Calculated properties

| crystal | symmetry | case | theory | remark | result |
|---|---|---|---|---|---|
| tetragonal HfSnSe₄ | P4₁22, tetragonal | - | HSE | - | computed least direct gap 1.05 eV |
| tetragonal ordered Sn₀.₅Si₀.₅Se₂ | I4̄, tetragonal | - | at 0 K, r2SCAN | - | largest clamped Pockels coefficient r 8.15 pm/V; largest clamped n³r over the permittivity along the field 14.11 pm/V; clamped n³r in the best direction 125.0 pm/V |
| tetragonal Mg₅Si₃ | I4/mcm, tetragonal | (213) surface plane | GGA-PBEsol | - | surface energy 0.85 J/m2 |
| BaSF | P4/nmm | - | r²SCAN | - | width of the clear window above the lowest plasmon 2.58 eV; width of the hyperbolic range of photon energy 2.84 eV; chroma C* 4; lightness L* 84; redness a* 0.00; yellowness b* 4 |
| hexagonal CaHf₃B₈ | P6/mmm, hexagonal | (213̄1) surface plane | r²SCAN | - | surface energy 2.84 J/m2 |
| trigonal Sn₃As₂Te | P3̄m1, trigonal | - | anisotropic Eliashberg theory in PBEsol | - | superconducting temperature by anisotropic Eliashberg theory 3.8 K |
| rhombohedral bismuth iron oxide | - | - | r2SCAN+U | - | largest longitudinal piezoelectric strain coefficient 86.3 pC/N; largest longitudinal piezoelectric stress coefficient 4.97 C/m²; largest transverse coefficient e31,f of a clamped film 5.82 C/m²; hydrostatic piezoelectric coefficient 27.9 pC/N; least principal strain coefficient in a field along the polar axis 5.4 pC/N; largest piezoelectric shear coefficient 166.8 pC/N |
| tetragonal RuOCl₄ | I4, tetragonal | - | r2SCAN+rVV10 | - | density 3.08 g/cm³; energy above competing phases 93 meV/atom; cohesive energy 3.10 eV/atom |
| tetragonal Ag₂MgSiTe₄ | I4̄, tetragonal | (101) surface plane | r2SCAN+rVV10 | - | surface energy 0.41 J/m2 |
| CaMgNi2H6 | Fm-3m | - | GGA-PBEsol | - | phonon-limited resistivity at 300 K along the best direction 5.97 μΩ cm; ratio of the highest to the lowest resistivity by direction 1.00; phonon-limited resistivity at 77 K by Ziman's formula 0.29 μΩ cm; rise of the phonon-limited resistivity with temperature at 300 K 0.636 % per K; Drude lifetime of the electrons at 300 K 27.1 fs; plasma energy in PBEsol 5.50 eV |
| tetragonal Fe₂AlGe₂ | P4̄c2, tetragonal | - | r²SCAN | - | density 6.58 g/cm³; energy above competing phases 238 meV/atom; cohesive energy 4.03 eV/atom; states at Fermi level 0.46 per eV per atom |
| triclinic Hg₃V₂O₆ | P1̄, triclinic | - | r²SCAN | - | energy of formation -1.71 eV/atom |
| Ga5P3Se3 | Pmm2 | - | HSE | - | computed band gap 1.61 eV |
| cubic ordered GaAs₀.₇₅P₀.₂₅ | P4̄3m, cubic | - | phonons at Γ and the response to a field (r2SCAN) | - | static permittivity, as AMSET was given it 12.9; polar phonon's effective energy 39 meV |
| B2 cobalt monoaluminide | - | (111) surface plane | r²SCAN | - | surface energy 2.61 J/m2 |
| orthorhombic ordered Ta₀.₂₅Nb₀.₇₅C | Cmmm, orthorhombic | - | GGA-PBEsol | - | net moment 0.00 μB/atom |
| cubic BiCoTe | P2₁3, cubic | - | r2SCAN+rVV10 | - | energy of formation -0.04 eV/atom |
| BaAgBiSe3 | P21/m | - | r2SCAN+rVV10 | - | volume 28.6 Å³/atom |
| orthorhombic V₅MoGeSi | Pmm2, orthorhombic | - | r²SCAN | - | net moment 0.00 μB/atom |
| cubic molybdic oxide | I23, cubic | temperature: 900, bands: hse06, carriers: electrons, doping: 19 | r2SCAN's bands fitted to HSE06's (with spin-orbit coupling) | - | band gap of the bands used, in HSE06 with spin-orbit coupling 2.78 eV |
| monoclinic Bi₂Ge₃Se₆ | Cm, monoclinic | - | r2SCAN+D4 | - | density 6.47 g/cm³; energy above competing phases 39 meV/atom |
| Mg2HgTe3 | I-4m2 | - | r2SCAN+rVV10 | - | density 5.17 g/cm³; cohesive energy 2.71 eV/atom |
| orthorhombic Nd₃CuO | Cmcm, orthorhombic | - | r²SCAN | 4f moments left out | net moment 0.05 μB/atom |
| monoclinic Sn₂As₅ | C2/m, monoclinic | - | r²SCAN | - | volume 30.6 Å³/atom |
| rhombohedral Y₄Rh₃PtSbTe₃ | R3m, rhombohedral | (213̄1) surface plane | r2SCAN+rVV10 | - | surface energy 1.36 J/m2 |
| orthorhombic ZnBe₂Te₃ | Imm2, orthorhombic | - | r²SCAN | - | energy of formation -0.49 eV/atom |
| orthorhombic LiMg₂SbP | Cmcm, orthorhombic | (112) surface plane | DFT-LDA | - | work function 4.10 eV |
| trigonal Zn₂InPSe₂ | P3m1, trigonal | - | r2SCAN+rVV10 | - | density 5.10 g/cm³; energy above competing phases 19 meV/atom; cohesive energy 3.14 eV/atom |
| orthorhombic FeNi₂ | Immm, orthorhombic | (051) surface plane | r²SCAN | - | work function 4.56 eV |
| cubic Fe₂TaGa | Fm3̄m, cubic | (210) surface plane | r²SCAN | - | work function 4.17 eV |
| cubic RaInO₃ | Pm3̄m, cubic | - | r²SCAN | - | bulk modulus 115 GPa |
| rhombohedral Mn₂Ni₈Ga₄AlSi | R3̄m, rhombohedral | (0001) surface plane | r²SCAN | - | surface energy 1.42 J/m2 |